Calculated properties

PBEsol run on Au1 La1 O2 (space group P63/mmc, no. 194) finished: volume = 15.4 Å³ per atom
r²SCAN run on Cu1 Pt1 Sr1 (space group P-6m2, no. 187), on the lattice of SrPtZn finished: computed energy gap = 0.00 eV
MS0 run on ordered BaSe0.5Te0.5 (space group R-3m, no. 166) finished: volume = 40.4 Å³ per atom
PBEsol run on S2 Sb2 Se1 (space group Pnnm, no. 58) finished: formation energy from the elements = -0.21 eV/atom
PBEsol run on Bi1 Na1 Te2 (space group R-3m, no. 166) finished: ε(0) = 38.8
PET-MAD-S 1.6 (machine-learned potential) run on LiZn2AlSe4 (space group I-4) finished: GH = 25.68 GPa, VRH Young's modulus = 65.82 GPa, elastic constant C11 = 72.01 GPa, elastic constant C12 = 39.97 GPa, elastic constant C13 = 38.80 GPa, elastic constant C33 = 73.04 GPa
PBEsol run on Ge1 O8 Pb3 (space group P-4m2, no. 115) finished: density of states N(E) averaged over approximately EF ± 0.4 eV = 0.114 states/eV per atom
PBEsol run on Au1 Hf1 (space group P4/nmm, no. 129), on the lattice of TaAu (remark: without LO-TO splitting) finished: top zone-centre optical mode = 175 cm^-1